DFT results

Crystal & Theory & Remark & Result \\
\hline
hexagonal tantalum diboride (101̄1) with a hexagonal LaGa₂(101̄1) overlayer & r²SCAN+rVV10 & - & separation work 2.25 J/m²; shortest interfacial contact distance 2.22 Å; contact potential difference -0.75 eV \\
rutile-type iridium oxide (110) with a tetragonal Sr₂Nb₅O₉(001) overlayer & r²SCAN+rVV10 & - & separation work 2.71 J/m²; shortest interfacial contact distance 1.90 Å; contact potential difference -3.49 eV \\
cubic ScPd₃(110) with a cubic Nb₃Al₂C(110) overlayer & r²SCAN+rVV10 & - & separation work 4.25 J/m²; shortest interfacial contact distance 2.41 Å; contact potential difference -0.55 eV \\
tantalum(110) bonded to barium fluoride (110) (fluorite type) & r²SCAN+rVV10 & this method failed a lab check: a work of adhesion's change between two substrates & ideal work of separation (W_sep) 0.76 J/m²; work of adhesion (capped at twice the metal surface energy) 0.76 J/m²; Young–Dupré contact angle 137 deg \\
orthorhombic silicon diselenide (100) with a monoclinic HZO(102) [ferroelectric hafnia (210)] overlayer & r²SCAN+rVV10 & - & separation work 0.27 J/m²; shortest interfacial contact distance 2.80 Å; interfacial dipole energy 0.25 eV \\
cubic SiGe(110) with an orthorhombic barium magnesium fluoride (010) overlayer & r²SCAN+rVV10 & - & separation work 0.46 J/m²; shortest interfacial contact distance 1.83 Å; interfacial dipole energy -2.50 eV \\
cubic ScPtSb(110) with a tetragonal dimolybdenum nitride (101) overlayer & r²SCAN+rVV10 & this method failed a lab check: work of separation & separation work 3.15 J/m² \\
tetragonal tribarium silicate (001) with a tetragonal molybdenum disilicide (001) overlayer & r²SCAN+rVV10 & this method failed a lab check: work of separation & separation work 1.51 J/m² \\
cubic Mg₃NF₃(100) with a hexagonal boron nitride (0001) overlayer & r²SCAN+rVV10 & - & separation work 0.41 J/m²; shortest interfacial contact distance 1.65 Å; interfacial dipole energy 0.49 eV \\
tetragonal tin dioxide (101) with an orthorhombic bismuth tantalate (010) overlayer & r²SCAN+rVV10 & - & separation work 1.04 J/m²; shortest interfacial contact distance 2.18 Å; interfacial dipole energy -2.70 eV \\
orthorhombic Cs₂Se₃(010) with a cubic carbon(100) overlayer & r²SCAN+rVV10 & - & separation work 0.35 J/m²; shortest interfacial contact distance 3.21 Å; interfacial dipole energy 1.57 eV \\
orthorhombic potassium aurate (011) with a rhombohedral RbHoO₂(0001) overlayer & r²SCAN+rVV10 & - & separation work 0.28 J/m²; shortest interfacial contact distance 3.16 Å; interfacial dipole energy -2.20 eV \\
Fd-3m Ge(110) on Pnma Sb2S3(100) & r²SCAN+rVV10 & - & separation work 0.72 J/m²; shortest interfacial contact distance 2.27 Å; interfacial dipole energy 0.42 eV \\
orthorhombic calcium stannate (010) with a cubic lead titanate (100) overlayer & r²SCAN+rVV10 & - & separation work 2.91 J/m²; shortest interfacial contact distance 1.93 Å; interfacial dipole energy 1.52 eV \\
R-3 MgPSe3(0001) on P63/mmc Sc2O2S(0001) & r²SCAN+rVV10 & - & separation work 0.40 J/m²; shortest interfacial contact distance 3.31 Å; interfacial dipole energy -0.68 eV \\
NiAl(110) on Al-ended Ti2AlC(0001) (211 MAX structure) & r²SCAN+rVV10 & - & ideal work of separation (W_sep) 2.85 J/m²; work of adhesion (capped at twice the metal surface energy) 2.85 J/m²; Young–Dupré contact angle 65 deg; interface distance d_int 2.08 Å \\
triclinic Fe₃Al₂Si₃(001) with a tetragonal tantalum arsenide (101) overlayer & r²SCAN+rVV10 & this method failed a lab check: work of separation & separation work 3.30 J/m² \\
cubic lanthanum monosulfide (100) with a B2 TbZn(110) overlayer & r²SCAN+rVV10 & - & separation work 1.20 J/m²; shortest interfacial contact distance 2.73 Å; contact potential difference 1.64 eV \\
rhodium(111) bonded to magnesium oxide (001) (rock salt type) & r²SCAN+rVV10 & this method failed a lab check: a work of adhesion's change between two substrates & ideal work of separation (W_sep) 1.00 J/m²; work of adhesion (capped at twice the metal surface energy) 1.00 J/m²; Young–Dupré contact angle 129 deg \\
rhombohedral cesium oxide (0001) with a tetragonal Ba₄Sb₂O(001) overlayer & r²SCAN+rVV10 & - & separation work 0.25 J/m²; shortest interfacial contact distance 3.92 Å; interfacial dipole energy 0.68 eV \\
Cu3Au(111) on TaN-ended Ta2N(10−11) (ε-Fe2N structure) & r²SCAN+rVV10 & - & ideal work of separation (W_sep) 2.49 J/m²; work of adhesion (capped at twice the metal surface energy) 2.49 J/m²; Young–Dupré contact angle 58 deg; interface distance d_int 1.98 Å \\
cubic lanthanum antimonide (100) with a hexagonal hafnium(101̄0) overlayer & r²SCAN+rVV10 & - & separation work 2.07 J/m²; shortest interfacial contact distance 3.00 Å; contact potential difference 0.09 eV \\
trirutile zinc antimonate (101) with a MgCu2-type NdPt₂(111) overlayer & r²SCAN+rVV10 & this method failed a lab check: work of separation & separation work 4.08 J/m² \\
hexagonal niobium nitride (101̄0) with a cubic tantalum nitride (100) overlayer & r²SCAN+rVV10 & - & separation work 2.59 J/m²; shortest interfacial contact distance 1.91 Å; contact potential difference -2.53 eV \\